With r2SCAN, we obtain for the (100) surface of Si3C2Ge (C2) (15.2 Å film) an electron affinity χ of 4.83 eV.
Calculations on the (111) surface of PbF2 (Fm-3m) (6.9 Å film) with PBE yield an electron affinity χ of 2.13 eV.
Calculations on the Cd1 Hg1 S1 Se1 (11-20) surface (P3m1) (t_film = 4.2 Å) with r2SCAN yield an electron affinity χ of 3.90 eV.
With PBE, we obtain for the (010) surface of Os2P2NCl (Pc) (5.6 Å film) an electron affinity χ of 4.59 eV.
Calculations on the α-lithium oxide (111) surface (t_film = 5.3 Å) with PBE yield an electron affinity χ of 1.09 eV.
Calculations on the Ge2 Si1 (100) surface (Imma) (film thickness: 4.0 Å, termination: H) with PBEsol yield an electron affinity χ of 2.90 eV.
When AlAs (F-43m) is measured, the electron affinity is 3.5 eV (300 K). With PBE0@PBE, we obtain for the (110) surface of zinc-blende AlAs (F-43m) (8.1 Å film) an electron affinity χ of 3.69 eV.
With RPBE+D3, we obtain for the zinc-blende cadmium oxide (110) surface (t_film = 7.3 Å) an electron affinity χ of 4.85 eV.